{"compound": "NaCeClF4", "space_group": "C2/m", "method": "DFT (r2SCAN)", "average QTAIM atomic volume of Na [Å^3]": 9.1, "average QTAIM atomic volume of Ce [Å^3]": 15.4, "average QTAIM atomic volume of Cl [Å^3]": 31.6, "average QTAIM atomic volume of F [Å^3]": 16.4}
{"compound": "Na3Fe(NH3)(CN)5·7H2O", "space_group": "P-1, no. 2", "method": "r2SCAN+rVV10", "average QTAIM atomic volume of Na [Å^3]": 8.6, "average QTAIM atomic volume of Fe [Å^3]": 7.9, "average QTAIM atomic volume of C [Å^3]": 10.1, "average QTAIM atomic volume of O [Å^3]": 19.7, "average QTAIM atomic volume of N [Å^3]": 18.6, "average QTAIM atomic volume of H [Å^3]": 2.3}
{"compound": "Nb2W", "space_group": "Fmmm, no. 69", "method": "DFT (r2SCAN)", "average QTAIM atomic volume of Nb [Å^3]": 16.5, "average QTAIM atomic volume of W [Å^3]": 18.6}
{"compound": "Tm3Au3Sb4", "space_group": "I-43d, no. 220", "method": "DFT (r2SCAN)", "average QTAIM atomic volume of Tm [Å^3]": 16.2, "average QTAIM atomic volume of Au [Å^3]": 24.9, "average QTAIM atomic volume of Sb [Å^3]": 28.2}
{"compound": "NaC2O2", "space_group": "P21/c, no. 14", "method": "DFT (r2SCAN)", "average QTAIM atomic volume of Na [Å^3]": 8.8, "average QTAIM atomic volume of C [Å^3]": 7.2, "average QTAIM atomic volume of O [Å^3]": 18.7}
{"compound": "ScMn2GeC", "space_group": "Cmcm, no. 63", "method": "DFT (r2SCAN)", "average QTAIM atomic volume of Sc [Å^3]": 10.4, "average QTAIM atomic volume of Mn [Å^3]": 12.5, "average QTAIM atomic volume of Ge [Å^3]": 19.3, "average QTAIM atomic volume of C [Å^3]": 14.2}
{"compound": "Y3IrPt2Zn3", "space_group": "P-62m, no. 189", "method": "DFT (r2SCAN)", "average QTAIM atomic volume of Y [Å^3]": 14.9, "average QTAIM atomic volume of Ir [Å^3]": 25.2, "average QTAIM atomic volume of Pt [Å^3]": 28.4, "average QTAIM atomic volume of Zn [Å^3]": 15.9}
{"compound": "LaNiAuAl5", "space_group": "Imm2, no. 44", "method": "DFT (r2SCAN)", "average QTAIM atomic volume of La [Å^3]": 22.6, "average QTAIM atomic volume of Ni [Å^3]": 28.2, "average QTAIM atomic volume of Au [Å^3]": 35.4, "average QTAIM atomic volume of Al [Å^3]": 11.8}
{"compound": "Cs2Pd2UTe4", "space_group": "C2/m, no. 12", "method": "r2SCAN+rVV10", "average QTAIM atomic volume of Cs [Å^3]": 37.7, "average QTAIM atomic volume of Pd [Å^3]": 21.6, "average QTAIM atomic volume of U [Å^3]": 21.9, "average QTAIM atomic volume of Te [Å^3]": 38.3}
{"compound": "RbNa2Tl3Cl6", "space_group": "C2/m, no. 12", "method": "r2SCAN+rVV10", "average QTAIM atomic volume of Rb [Å^3]": 26.7, "average QTAIM atomic volume of Na [Å^3]": 9.7, "average QTAIM atomic volume of Tl [Å^3]": 32.1, "average QTAIM atomic volume of Cl [Å^3]": 34.1}
{"compound": "PuSn3", "space_group": "Pm-3m", "method": "DFT (r2SCAN)", "average QTAIM atomic volume of Pu [Å^3]": 22.4, "average QTAIM atomic volume of Sn [Å^3]": 26.5}
{"compound": "La2Ni15Cu2", "space_group": "R-3m, no. 166", "method": "DFT (r2SCAN)", "average QTAIM atomic volume of La [Å^3]": 18.9, "average QTAIM atomic volume of Ni [Å^3]": 12.2, "average QTAIM atomic volume of Cu [Å^3]": 11.4}